Formula & Space group & System & Method & Remark & Result \\
\hline
ErSeI & Pmmn, no. 59 & holes & HSE06 & - & S (300 K, doping 1e+18 cm⁻³) 535 uV/K; S (300 K, doping 1e+19 cm⁻³) 343 uV/K; S (300 K, doping 1e+20 cm⁻³) 178 uV/K; S (300 K, doping 1e+21 cm⁻³) 56 uV/K \\
RbBS2 & R-3c, no. 167 & electrons as charge carriers & HSE06 + spin-orbit coupling & - & S (300 K, doping 1e+18 cm⁻³) -706 uV/K; S (300 K, doping 1e+19 cm⁻³) -508 uV/K; S (300 K, doping 1e+20 cm⁻³) -309 uV/K; S (300 K, doping 1e+21 cm⁻³) -110 uV/K \\
stannite InZn2CuS4 & I-42m, no. 121 & holes & HSE06 + spin-orbit coupling & - & S (300 K, doping 1e+18 cm⁻³) 574 uV/K; S (300 K, doping 1e+19 cm⁻³) 378 uV/K; S (300 K, doping 1e+20 cm⁻³) 197 uV/K; S (300 K, doping 1e+21 cm⁻³) 77 uV/K \\
La2MoO6 & I-42m & electrons & HSE06 + spin-orbit coupling & - & S (300 K, doping 1e+18 cm⁻³) -760 uV/K; S (300 K, doping 1e+19 cm⁻³) -562 uV/K; S (300 K, doping 1e+20 cm⁻³) -364 uV/K; S (300 K, doping 1e+21 cm⁻³) -173 uV/K \\
SnRhCuS4 & Imma, no. 74 & holes & r2SCAN + spin-orbit coupling & The undoped crystal's own electrons and holes change the coefficient by 10 μV/K or more up to 10¹⁸ per cm³ at 600 K and up to 10¹⁹ at 900 K, and the second set's often at heavier doping and lower temperature too. Those values, of which some even have their sign reversed, hang on the gap, and on giving electrons and holes the same relaxation time. r2SCAN usually makes a gap too narrow. HSE06 gives these bands a gap of 1.55 eV & S (300 K, doping 1e+18 cm⁻³) 566 uV/K; S (300 K, doping 1e+19 cm⁻³) 370 uV/K; S (300 K, doping 1e+20 cm⁻³) 188 uV/K; S (300 K, doping 1e+21 cm⁻³) 83 uV/K \\
CaBi2HfO6 & R3 & electrons & r2SCAN + spin-orbit coupling & - & S (300 K, doping 1e+18 cm⁻³) -579 uV/K; S (300 K, doping 1e+19 cm⁻³) -382 uV/K; S (300 K, doping 1e+20 cm⁻³) -191 uV/K; S (300 K, doping 1e+21 cm⁻³) -51 uV/K \\
B20 RhGe & - & electrons as charge carriers & HSE06 + spin-orbit coupling & - & S (300 K, doping 1e+18 cm⁻³) 16 uV/K; S (300 K, doping 1e+19 cm⁻³) 16 uV/K; S (300 K, doping 1e+20 cm⁻³) 13 uV/K; S (300 K, doping 1e+21 cm⁻³) -21 uV/K \\
ordered Sc0.125Al0.875N & Cm, no. 8 & holes & HSE06 + spin-orbit coupling & - & S (300 K, doping 1e+18 cm⁻³) 653 uV/K; S (300 K, doping 1e+19 cm⁻³) 455 uV/K; S (300 K, doping 1e+20 cm⁻³) 262 uV/K; S (300 K, doping 1e+21 cm⁻³) 104 uV/K \\
Ag2GeTe2S & Cmc21, no. 36 & electrons as charge carriers & r2SCAN + spin-orbit coupling & The undoped crystal's own electrons and holes change the coefficient by 10 μV/K or more up to 10¹⁹ per cm³ at 600 K and up to 10²⁰ at 900 K, and the second set's often at heavier doping and lower temperature too. Those values hang on the gap, and on giving electrons and holes the same relaxation time. r2SCAN usually makes a gap too narrow. HSE06 gives these bands a gap of 0.62 eV & S (300 K, doping 1e+18 cm⁻³) -226 uV/K; S (300 K, doping 1e+19 cm⁻³) -89 uV/K; S (300 K, doping 1e+20 cm⁻³) -89 uV/K; S (300 K, doping 1e+21 cm⁻³) -49 uV/K \\
CsLuCdTe3 & Cmcm & holes & r2SCAN + spin-orbit coupling & - & S (300 K, doping 1e+18 cm⁻³) 414 uV/K; S (300 K, doping 1e+19 cm⁻³) 225 uV/K; S (300 K, doping 1e+20 cm⁻³) 87 uV/K; S (300 K, doping 1e+21 cm⁻³) 21 uV/K \\
SnSrS2 & Cm, no. 8 & electrons as charge carriers & HSE06 + spin-orbit coupling & - & S (300 K, doping 1e+18 cm⁻³) -390 uV/K; S (300 K, doping 1e+19 cm⁻³) -198 uV/K; S (300 K, doping 1e+20 cm⁻³) -59 uV/K \\
CuGaTeSe & I212121 & holes & r2SCAN + spin-orbit coupling & The undoped crystal's own electrons and holes change the coefficient by 10 μV/K or more up to 10¹⁸ per cm³ at 600 K and up to 10¹⁹ at 900 K, and the second set's often at heavier doping and lower temperature too. Those values, of which some even have their sign reversed, hang on the gap, and on giving electrons and holes the same relaxation time. r2SCAN usually makes a gap too narrow. HSE06 gives these bands a gap of 1.09 eV & S (300 K, doping 1e+18 cm⁻³) 458 uV/K; S (300 K, doping 1e+19 cm⁻³) 269 uV/K; S (300 K, doping 1e+20 cm⁻³) 114 uV/K; S (300 K, doping 1e+21 cm⁻³) 48 uV/K \\
Nb3InO9 & P21, no. 4 & electrons as charge carriers & r2SCAN + spin-orbit coupling & - & S (300 K, doping 1e+18 cm⁻³) -522 uV/K; S (300 K, doping 1e+19 cm⁻³) -326 uV/K; S (300 K, doping 1e+20 cm⁻³) -148 uV/K; S (300 K, doping 1e+21 cm⁻³) -46 uV/K \\
AlRbO2 & Fd-3m, no. 227 & holes & HSE06 + spin-orbit coupling & - & S (300 K, doping 1e+18 cm⁻³) 755 uV/K; S (300 K, doping 1e+19 cm⁻³) 557 uV/K; S (300 K, doping 1e+20 cm⁻³) 359 uV/K; S (300 K, doping 1e+21 cm⁻³) 161 uV/K \\
TaCuK2Se4 & Fddd, no. 70 & holes & r2SCAN + spin-orbit coupling & - & S (300 K, doping 1e+18 cm⁻³) 654 uV/K; S (300 K, doping 1e+19 cm⁻³) 456 uV/K; S (300 K, doping 1e+20 cm⁻³) 260 uV/K; S (300 K, doping 1e+21 cm⁻³) 94 uV/K \\
InAs3O9 & Cc, no. 9 & electrons as charge carriers & r2SCAN + spin-orbit coupling & - & S (300 K, doping 1e+18 cm⁻³) -398 uV/K; S (300 K, doping 1e+19 cm⁻³) -208 uV/K; S (300 K, doping 1e+20 cm⁻³) -66 uV/K \\
PtCoCuS4 & Imma, no. 74 & holes & HSE06 + spin-orbit coupling & - & S (300 K, doping 1e+18 cm⁻³) 558 uV/K; S (300 K, doping 1e+19 cm⁻³) 363 uV/K; S (300 K, doping 1e+20 cm⁻³) 190 uV/K; S (300 K, doping 1e+21 cm⁻³) 91 uV/K \\
RuSi4P4 & P1 & holes & HSE06 + spin-orbit coupling & - & S (300 K, doping 1e+18 cm⁻³) 606 uV/K; S (300 K, doping 1e+19 cm⁻³) 410 uV/K; S (300 K, doping 1e+20 cm⁻³) 225 uV/K; S (300 K, doping 1e+21 cm⁻³) 75 uV/K \\
SnMgCu2Se4 & I-42m, no. 121 & electrons as charge carriers & r2SCAN + spin-orbit coupling & The undoped crystal's own electrons and holes change the coefficient by 10 μV/K or more up to 10¹⁸ per cm³ at 600 K and up to 10¹⁹ at 900 K, and the second set's often at heavier doping and lower temperature too. Those values hang on the gap, and on giving electrons and holes the same relaxation time. r2SCAN usually makes a gap too narrow. HSE06 gives these bands a gap of 0.91 eV & S (300 K, doping 1e+18 cm⁻³) -167 uV/K; S (300 K, doping 1e+19 cm⁻³) -64 uV/K; S (300 K, doping 1e+20 cm⁻³) -37 uV/K \\
GaScSr2S5 & Cmc21, no. 36 & holes & HSE06 + spin-orbit coupling & - & S (300 K, doping 1e+18 cm⁻³) 566 uV/K; S (300 K, doping 1e+19 cm⁻³) 370 uV/K; S (300 K, doping 1e+20 cm⁻³) 190 uV/K; S (300 K, doping 1e+21 cm⁻³) 66 uV/K \\
In2Se5 & Cc, no. 9 & holes & r2SCAN + spin-orbit coupling & - & S (300 K, doping 1e+18 cm⁻³) 593 uV/K; S (300 K, doping 1e+19 cm⁻³) 395 uV/K; S (300 K, doping 1e+20 cm⁻³) 204 uV/K; S (300 K, doping 1e+21 cm⁻³) 64 uV/K \\
W3CrO12 & P1, no. 1 & holes & r2SCAN + spin-orbit coupling & - & S (300 K, doping 1e+18 cm⁻³) 710 uV/K; S (300 K, doping 1e+19 cm⁻³) 512 uV/K; S (300 K, doping 1e+20 cm⁻³) 319 uV/K; S (300 K, doping 1e+21 cm⁻³) 158 uV/K \\
MgBi2O4 & C2/m, no. 12 & holes & r2SCAN + spin-orbit coupling & - & S (300 K, doping 1e+18 cm⁻³) 634 uV/K; S (300 K, doping 1e+19 cm⁻³) 436 uV/K; S (300 K, doping 1e+20 cm⁻³) 243 uV/K; S (300 K, doping 1e+21 cm⁻³) 89 uV/K \\
Ag2CdSiSe2S2 & Fmm2 & electrons & r2SCAN + spin-orbit coupling & - & S (300 K, doping 1e+18 cm⁻³) -269 uV/K; S (300 K, doping 1e+19 cm⁻³) -104 uV/K; S (300 K, doping 1e+20 cm⁻³) -29 uV/K \\
C3H4KN7O & P21, no. 4 & electrons as charge carriers & HSE06 + spin-orbit coupling & The electrons are so heavy that they may hop rather than move in bands, which the calculation assumes & S (300 K, doping 1e+18 cm⁻³) -667 uV/K; S (300 K, doping 1e+19 cm⁻³) -469 uV/K; S (300 K, doping 1e+20 cm⁻³) -275 uV/K; S (300 K, doping 1e+21 cm⁻³) -114 uV/K \\
Sc4C3 & I-43d, no. 220 & electrons as charge carriers & HSE06 + spin-orbit coupling & - & S (300 K, doping 1e+18 cm⁻³) -487 uV/K; S (300 K, doping 1e+19 cm⁻³) -293 uV/K; S (300 K, doping 1e+20 cm⁻³) -128 uV/K; S (300 K, doping 1e+21 cm⁻³) -56 uV/K \\
Sn2PO4Cl & Ama2, no. 40 & electrons as charge carriers & r2SCAN + spin-orbit coupling & - & S (300 K, doping 1e+18 cm⁻³) -514 uV/K; S (300 K, doping 1e+19 cm⁻³) -319 uV/K; S (300 K, doping 1e+20 cm⁻³) -146 uV/K; S (300 K, doping 1e+21 cm⁻³) -47 uV/K \\
Al2BeSiN4 & I-42m, no. 121 & holes & HSE06 + spin-orbit coupling & - & S (300 K, doping 1e+18 cm⁻³) 735 uV/K; S (300 K, doping 1e+19 cm⁻³) 537 uV/K; S (300 K, doping 1e+20 cm⁻³) 339 uV/K; S (300 K, doping 1e+21 cm⁻³) 152 uV/K \\
6R-PbI2 & R-3m & electrons & r2SCAN + spin-orbit coupling & - & S (300 K, doping 1e+18 cm⁻³) -458 uV/K; S (300 K, doping 1e+19 cm⁻³) -266 uV/K; S (300 K, doping 1e+20 cm⁻³) -108 uV/K; S (300 K, doping 1e+21 cm⁻³) -17 uV/K \\
KYB4H16 & Cmcm, no. 63 & holes & r2SCAN + spin-orbit coupling & - & S (300 K, doping 1e+18 cm⁻³) 693 uV/K; S (300 K, doping 1e+19 cm⁻³) 495 uV/K; S (300 K, doping 1e+20 cm⁻³) 303 uV/K; S (300 K, doping 1e+21 cm⁻³) 137 uV/K \\
Sr6ScGaB6O18 & R-3, no. 148 & holes & HSE06 + spin-orbit coupling & The holes are so heavy that they may hop rather than move in bands, which the calculation assumes & S (300 K, doping 1e+18 cm⁻³) 809 uV/K; S (300 K, doping 1e+19 cm⁻³) 610 uV/K; S (300 K, doping 1e+20 cm⁻³) 412 uV/K; S (300 K, doping 1e+21 cm⁻³) 218 uV/K \\
AlLaGe & I41md, no. 109 & electrons as charge carriers & r2SCAN + spin-orbit coupling & The undoped crystal's own electrons and holes change the coefficient by 10 μV/K or more up to 10²⁰ per cm³ at 300 K, up to 10²¹ at 600 K and up to 10²¹ at 900 K, and the second set's often at heavier doping and lower temperature too. Those values, of which some even have their sign reversed, hang on the overlap, and on giving electrons and holes the same relaxation time. r2SCAN can close a real gap. HSE06 gives these bands no gap & S (300 K, doping 1e+18 cm⁻³) -8 uV/K; S (300 K, doping 1e+19 cm⁻³) -10 uV/K; S (300 K, doping 1e+20 cm⁻³) -30 uV/K; S (300 K, doping 1e+21 cm⁻³) -48 uV/K \\